First-principles data

IrLi [#187], shear strain of +4.5% between the [0001] and [11-20] directions / SevenNet-l3i5 (machine-learned potential) / E_strained − E_unstrained: 1.502 meV per atom / τ: 0.776 GPa
Ga3NP2 [#36] / GLLB-SC / me*: 0.37 mₑ
NbWO4 [Cm] / LDA / theoretical E_gap: 0.00 eV
GaIn3Se4 [#156] / PBE+D3(BJ) / second-order elastic constant C13: 11.35 GPa / second-order elastic constant C33: 37.54 GPa / second-order elastic constant C44: 8.52 GPa
ZrCrN2 [P4/mmm] / PET-OMat-S (machine-learned potential) / bulk modulus: 202 GPa
O4SiW [#65], lattice parameters set to SiGeO4 values / SevenNet-0 (machine-learned potential) (remark: without LO-TO splitting) / maximum zone-center phonon frequency (no LO-TO splitting): 1238 cm⁻¹
C3Ge3HfPb5 [#156] / PBE / average DOS within approximately ±0.4 eV of the Fermi level: 0.454 states/eV per atom
Sn3Ge4Si3 [R3m], +3.6% shear strain between [1-100] and [0001] / PBE / theoretical E_gap: 0.00 eV